TiH(NH)F(a) → TiHF(a) + NH(a), TiN(100), N/Ti termination by harmonic transition-state theory on optB88-vdW//rev-vdW-DF2 (remark: the same calculation in rev-vdW-DF2 missed its lab check on barriers; the saddle has no imaginary mode on a rigid slab) => log10 of the forward rate constant in s⁻¹ at 200 °C -14.1, log10 of the forward rate constant in s⁻¹ at 300 °C -9.3, log10 of the forward rate constant in s⁻¹ at 400 °C -6.0, log10 of the reverse reaction rate per site in s⁻¹ at unit coverages and 300 °C 8.3
elementary step acac* + NH3* -> Hacac* + NH2* on the Ir(211) surface, Hacac: acetylacetone (enol), acac: acetylacetonate by harmonic transition-state theory on rev-vdW-DF2 (remark: this method missed its lab check on barriers; the barrier may be too low, as DFT didn't follow the whole path) => log10 of the forward rate constant in s⁻¹ at 200 °C, per site at unit coverages 2.4, log10 of the forward rate constant in s⁻¹ at 300 °C, per site at unit coverages 4.2, log10 of the forward rate constant in s⁻¹ at 400 °C, per site at unit coverages 5.4, log10 of the reverse reaction rate per site in s⁻¹ at unit coverages and 300 °C 5.2
dissociation of adsorbed NH into adsorbed H and N on Mo(111) by harmonic transition-state theory on rev-vdW-DF2 (remark: this method missed its lab check on barriers) => log10 of the forward rate constant in s⁻¹ at 200 °C 6.6, log10 of the forward rate constant in s⁻¹ at 300 °C 7.8, log10 of the forward rate constant in s⁻¹ at 400 °C 8.6, log10 of the reverse reaction rate per site in s⁻¹ at unit coverages and 300 °C 3.5
the reaction Mo(OH)Cl* → Mo(OH)* + Cl* on Mo/N-terminated β-Mo2N(001) by harmonic transition-state theory on r2SCAN+rVV10//rev-vdW-DF2 (remark: the same calculation in rev-vdW-DF2 missed its lab check on barriers) => log10 of the forward rate constant in s⁻¹ at 200 °C 5.9, log10 of the forward rate constant in s⁻¹ at 300 °C 7.4, log10 of the forward rate constant in s⁻¹ at 400 °C 8.4, log10 of the reverse reaction rate per site in s⁻¹ at unit coverages and 300 °C 9.7
reaction Ru(chd)(CO)3* → Ru(cyclo[CH2CHCHCHCHCH])(CO)3* + H* on Ru(10-11), chd: 1,3-cyclohexadiene by harmonic transition-state theory on r2SCAN+rVV10//rev-vdW-DF2 (remark: the same calculation in rev-vdW-DF2 missed its lab check on barriers) => log10 of the forward rate constant in s⁻¹ at 200 °C 10.9, log10 of the forward rate constant in s⁻¹ at 300 °C 11.3, log10 of the forward rate constant in s⁻¹ at 400 °C 11.5, log10 of the reverse reaction rate per site in s⁻¹ at unit coverages and 300 °C 5.4, reactive sticking coefficient at 300 °C (log10) 0.0
elementary step SiN* → N* + Si* on the Si-terminated CoSi2(111) slab by harmonic transition-state theory on optB88-vdW//rev-vdW-DF2 (remark: the same calculation in rev-vdW-DF2 missed its lab check on barriers; the surface itself rearranges) => log10 of the forward rate constant in s⁻¹ at 200 °C -0.9, log10 of the forward rate constant in s⁻¹ at 300 °C 1.4, log10 of the forward rate constant in s⁻¹ at 400 °C 3.1, log10 of the reverse reaction rate per site in s⁻¹ at unit coverages and 300 °C 9.6
surface reaction TiCpCl3(ads) + AlCl2(ads) → TiCpCl2(ads) + AlCl3(ads) on Al-terminated Al3Ti(110) by harmonic transition-state theory on optB88-vdW//rev-vdW-DF2 (remark: the same calculation in rev-vdW-DF2 missed its lab check on barriers; the path may rise further; only an estimate, as no saddle converged) => log10 of the forward rate constant in s⁻¹ at 200 °C, per site at unit coverages 11.0, log10 of the forward rate constant in s⁻¹ at 300 °C, per site at unit coverages 11.2, log10 of the forward rate constant in s⁻¹ at 400 °C, per site at unit coverages 11.4, log10 of the reverse reaction rate per site in s⁻¹ at unit coverages and 300 °C 4.1
dissociation of adsorbed BH into adsorbed B and H on Co(0001) by harmonic transition-state theory on optB88-vdW//rev-vdW-DF2 (remark: the same calculation in rev-vdW-DF2 missed its lab check on barriers) => log10 of the forward rate constant in s⁻¹ at 200 °C 5.8, log10 of the forward rate constant in s⁻¹ at 300 °C 7.1, log10 of the forward rate constant in s⁻¹ at 400 °C 8.0, log10 of the reverse reaction rate per site in s⁻¹ at unit coverages and 300 °C 10.2
the reaction Co(Me-amd)2* → Co(CH3NC(CH3)NCH2)(Me-amd)* + H* on Co/Si-terminated CoSi(100), Me-amd: N,N'-dimethylacetamidinate by harmonic transition-state theory on rev-vdW-DF2 (remark: this method missed its lab check on barriers; the barrier may be too low, as DFT didn't follow the whole path) => log10 of the forward rate constant in s⁻¹ at 200 °C 6.4, log10 of the forward rate constant in s⁻¹ at 300 °C 7.5, log10 of the forward rate constant in s⁻¹ at 400 °C 8.3, log10 of the reverse reaction rate per site in s⁻¹ at unit coverages and 300 °C 8.3, reactive sticking coefficient at 300 °C (log10) 0.0
AlH(CH3)2_ads → Al(CH3)2_ads + H_ads on aluminum-terminated RuAl(100) by harmonic transition-state theory on r2SCAN+rVV10//rev-vdW-DF2 (remark: the same calculation in rev-vdW-DF2 missed its lab check on barriers) => log10 of the forward rate constant in s⁻¹ at 200 °C 0.8, log10 of the forward rate constant in s⁻¹ at 300 °C 3.1, log10 of the forward rate constant in s⁻¹ at 400 °C 4.7, log10 of the reverse reaction rate per site in s⁻¹ at unit coverages and 300 °C 11.4, reactive sticking coefficient at 300 °C (log10) 0.0
HfSi(210) surface reaction SiH3N(CH3)2* → SiH2N(CH3)2* + H* (Si-terminated slab, cell edges b < c < a) by harmonic transition-state theory on RPBE//rev-vdW-DF2 => log10 of the forward rate constant in s⁻¹ at 200 °C 12.6, log10 of the forward rate constant in s⁻¹ at 300 °C 12.7, log10 of the forward rate constant in s⁻¹ at 400 °C 12.8, log10 of the reverse reaction rate per site in s⁻¹ at unit coverages and 300 °C 11.0, reactive sticking coefficient at 300 °C (log10) -1.2
surface reaction MoBr* + H* → Mo* + HBr* on the Si-terminated tetragonal MoSi2(112) surface by harmonic transition-state theory on optB88-vdW//rev-vdW-DF2 (remark: the same calculation in rev-vdW-DF2 missed its lab check on barriers) => log10 of the forward rate constant in s⁻¹ at 200 °C, per site at unit coverages -14.6, log10 of the forward rate constant in s⁻¹ at 300 °C, per site at unit coverages -9.8, log10 of the forward rate constant in s⁻¹ at 400 °C, per site at unit coverages -6.3, log10 of the reverse reaction rate per site in s⁻¹ at unit coverages and 300 °C 11.2
surface reaction cyclo[C(CH3)(SiCl2)CHCHCHCH](ads) → MeCp(ads) + SiCl2(ads) on PtSi(011) with Si termination (b < a < c setting) by harmonic transition-state theory on optB88-vdW//rev-vdW-DF2 (remark: the same calculation in rev-vdW-DF2 missed its lab check on barriers; a much lower path may exist) => log10 of the forward rate constant in s⁻¹ at 200 °C -0.9, log10 of the forward rate constant in s⁻¹ at 300 °C 1.8, log10 of the forward rate constant in s⁻¹ at 400 °C 3.7, log10 of the reverse reaction rate per site in s⁻¹ at unit coverages and 300 °C 4.5
surface step RuCl2(CO)3(ads) → RuCl(CO)3(ads) + Cl(ads) on CsCl-structured RuSi(110) with mixed Ru/Si termination by harmonic transition-state theory on RPBE//rev-vdW-DF2 => log10 of the forward rate constant in s⁻¹ at 200 °C 11.0, log10 of the forward rate constant in s⁻¹ at 300 °C 11.4, log10 of the forward rate constant in s⁻¹ at 400 °C 11.6, log10 of the reverse reaction rate per site in s⁻¹ at unit coverages and 300 °C 8.9, reactive sticking coefficient at 300 °C (log10) 0.0
surface reaction CH3C(CH2)OH* → CH3C(CH)OH* + H* on the Si-terminated MnP-type RhSi(011) surface (axes b < a < c) by harmonic transition-state theory on rev-vdW-DF2 (remark: this method missed its lab check on barriers) => log10 of the forward rate constant in s⁻¹ at 200 °C 7.2, log10 of the forward rate constant in s⁻¹ at 300 °C 8.2, log10 of the forward rate constant in s⁻¹ at 400 °C 9.0, log10 of the reverse reaction rate per site in s⁻¹ at unit coverages and 300 °C 7.9, reactive sticking coefficient at 300 °C (log10) -0.1
dissociation of adsorbed CH3CH(CH3)OH into adsorbed CH3CH(CH2)OH and H on CO-precovered Rh(111) (9.9 CO per nm²), 1.01 nm² surface supercell by harmonic transition-state theory on RPBE//rev-vdW-DF2 (remark: may be too fast, as any rise to the separated fragments isn't counted; the reactant is unbound in this method, so this means little) => log10 of the forward rate constant in s⁻¹ at 200 °C -1.2, log10 of the forward rate constant in s⁻¹ at 300 °C 1.2, log10 of the forward rate constant in s⁻¹ at 400 °C 2.9
the reaction CH2CHC* → CHCHC* + H* on Si-terminated TaSi2(10-12) by harmonic transition-state theory on optB88-vdW//rev-vdW-DF2 (remark: the same calculation in rev-vdW-DF2 missed its lab check on barriers; the surface itself rearranges) => log10 of the forward rate constant in s⁻¹ at 200 °C 6.9, log10 of the forward rate constant in s⁻¹ at 300 °C 7.9, log10 of the forward rate constant in s⁻¹ at 400 °C 8.7, log10 of the reverse reaction rate per site in s⁻¹ at unit coverages and 300 °C 4.2
Al(CH3CH(CH3)O)(CH3)(ad) → Al(CH3)(ad) + CH3CH(CH3)O(ad) on γ-TiAl(110) (Al termination) by harmonic transition-state theory on rev-vdW-DF2 (remark: this method missed its lab check on barriers) => log10 of the forward rate constant in s⁻¹ at 200 °C 7.0, log10 of the forward rate constant in s⁻¹ at 300 °C 7.9, log10 of the forward rate constant in s⁻¹ at 400 °C 8.6, log10 of the reverse reaction rate per site in s⁻¹ at unit coverages and 300 °C 8.8
CH3C(O)CHC(CH2)O_ad → CH3C(O)CHCCH2_ad + O_ad on the (010) facet of ScSi terminated by both Sc and Si (axis lengths c < a < b) by harmonic transition-state theory on optB88-vdW//rev-vdW-DF2 (remark: the same calculation in rev-vdW-DF2 missed its lab check on barriers; the program warned about an electronic state) => log10 of the forward rate constant in s⁻¹ at 200 °C -0.3, log10 of the forward rate constant in s⁻¹ at 300 °C 1.9, log10 of the forward rate constant in s⁻¹ at 400 °C 3.6, log10 of the reverse reaction rate per site in s⁻¹ at unit coverages and 300 °C -0.4
reaction of adsorbed cyclo[CH2CHCHCH2CHCHCHCH] with adsorbed O to adsorbed cyclo[CH2CHCHCHCHCHCHCH] and OH on Cu(111) by harmonic transition-state theory on RPBE//rev-vdW-DF2 => log10 of the forward rate constant in s⁻¹ at 200 °C, per site at unit coverages 12.1, log10 of the forward rate constant in s⁻¹ at 300 °C, per site at unit coverages 12.3, log10 of the forward rate constant in s⁻¹ at 400 °C, per site at unit coverages 12.5, log10 of the reverse reaction rate per site in s⁻¹ at unit coverages and 300 °C 6.6
reaction Ta(HN(CH3)2)N* → TaN* + HN(CH3)2* on N-terminated ε-TaN(10-11) by harmonic transition-state theory on r2SCAN+rVV10//rev-vdW-DF2 (remark: the same calculation in rev-vdW-DF2 missed its lab check on barriers) => log10 of the forward rate constant in s⁻¹ at 200 °C 4.4, log10 of the forward rate constant in s⁻¹ at 300 °C 5.9, log10 of the forward rate constant in s⁻¹ at 400 °C 7.0, log10 of the reverse reaction rate per site in s⁻¹ at unit coverages and 300 °C 5.0
reaction AlH2(N(CH3)2)* → AlH2* + N(CH3)2* on Al-terminated θ-CuAl2(001) by harmonic transition-state theory on optB88-vdW//rev-vdW-DF2 (remark: the same calculation in rev-vdW-DF2 missed its lab check on barriers) => log10 of the forward rate constant in s⁻¹ at 200 °C 4.0, log10 of the forward rate constant in s⁻¹ at 300 °C 5.7, log10 of the forward rate constant in s⁻¹ at 400 °C 7.0, log10 of the reverse reaction rate per site in s⁻¹ at unit coverages and 300 °C 9.3, reactive sticking coefficient at 300 °C (log10) 0.0
reaction iPr-dad* → CH3CH(CH3)NCHCHNC(CH3)CH3* + H* on Ni/Si-terminated NiSi(111), iPr-dad: 1,4-diisopropyl-1,4-diazabutadiene by harmonic transition-state theory on r2SCAN+rVV10//rev-vdW-DF2 (remark: the same calculation in rev-vdW-DF2 missed its lab check on barriers; the surface itself rearranges) => log10 of the forward rate constant in s⁻¹ at 200 °C -0.7, log10 of the forward rate constant in s⁻¹ at 300 °C 1.8, log10 of the forward rate constant in s⁻¹ at 400 °C 3.5, log10 of the reverse reaction rate per site in s⁻¹ at unit coverages and 300 °C 1.3
reaction Si3H8* + Cl* → SiH3SiH2SiH2* + HCl* on Si-terminated NbSi2(10-12) by harmonic transition-state theory on optB88-vdW//rev-vdW-DF2 (remark: the same calculation in rev-vdW-DF2 missed its lab check on barriers; a lower path, on which other bonds change too, may exist) => log10 of the forward rate constant in s⁻¹ at 200 °C, per site at unit coverages -3.7, log10 of the forward rate constant in s⁻¹ at 300 °C, per site at unit coverages -0.4, log10 of the forward rate constant in s⁻¹ at 400 °C, per site at unit coverages 1.8, log10 of the reverse reaction rate per site in s⁻¹ at unit coverages and 300 °C 4.5